## ordered Hg0.4Zn0.6Te in I-4m2, (001) in-plane biaxial strain of +3%
Stillinger-Weber (force field) results
cell volume per atom: 31.1 Å³/atom